Simulation summary

an unsupported 6-cation-layer (100) slab cleaved from ferroelectric o-ZrO2 (Pca21) (indium substituted for zirconium in the second cation layer, 2 In and 1 oxygen vacancy per 51 Å² (1×2) cell, bare surfaces, polar axis along c) was studied in LDA on r2SCAN+rVV10 geometries (remark: not checked against measurements), where its solution energy (taking up bixbyite In2O3 and giving off monoclinic ZrO2) equals 0.556 eV per In and its change on doping in the vacuum-level step (face near the dopants minus far face) equals 0.16 eV.
The etch step *Ru + *F → RuF(g) (the Ru is an adatom, and takes F from the terrace) on Ru(10-10) with a terrace F density of 1.1 per nm² (0.92 nm^2 surface supercell) was studied in r2SCAN+rVV10 (remark: its electronic state is in doubt; r2SCAN+rVV10's magnetism here may be an artefact; the saddle may be that of another motion), where its zero-point correction to the activation barrier equals 0.00 eV.
Within r2SCAN-D4//ωB97X-D3(BJ) (ωB97X-V for some structures), the product complex of the gas-phase ligand exchange NiH(tmeda)Cl + SiH4 → NiH2(tmeda) + SiH3Cl (triplet; tmeda: tetramethylethylenediamine) (remark: not checked against measurements; a ground state's spin is unsure) is found to have an enthalpy at 298 K relative to the separated reactants of 43.0 kJ/mol.
the gas-phase insertion pathway from SiH(CH3)3 + SiF2 to CH3SiH(CH3)SiF2CH3 was studied in r2SCAN-D4//ωB97X-D3(BJ), where its reaction enthalpy at 298 K equals -154.2 kJ/mol.
gas-phase ligand exchange between PtCl2(CO)2 and Ga(CH3)3 to form Pt(CH3)Cl(CO)2 and Ga(CH3)2Cl was studied in r2SCAN-D4//ωB97X-D3(BJ) (remark: not checked against measurements), where its activation enthalpy at 298 K (from separated reactants, singlet path) equals 24.0 kJ/mol.
the W-for-Al substitution at the Σ11 (113) symmetric [1-10] tilt GB in Al3Sc (L1_2) (one segregated atom for every 1.11 nm² of boundary) was studied in RPBE (remark: not checked against measurements), where its Rice-Wang change in the work of separation per solute atom (negative if embrittling) (solute left where the cleavage finds it) equals 0.75 eV.
A sodium-on-aluminum substitution in Al3InP4 (P-43m) (alloy with an ordered atomic arrangement) was studied in r2SCAN with HSE06 band edges + a polaron self-interaction correction (remark: a charge may not be stable; the host's gap may be too narrow), where its transition level above valence band (-1/-2) equals 1.18 eV and its transition level below conduction band (-1/-2) equals 1.22 eV.
Within rev-vdW-DF2, AlF3/Al-terminated Al3Ta(110) with an C precoverage of 8.6 nm⁻² (cell cross-section 1.4 nm^2) (remark: the surface itself rearranges; the layer rearranges into a lower form than its reference; the layer has a lower arrangement that the search missed; may include a further rebuilding of the surface) is found to have a shortest bond from adsorbate Al to surface Al of 2.94 Å, a shortest bond from adsorbate F to surface Al of 1.84 Å and a longest Al-F bond length within the adsorbate of 1.80 Å.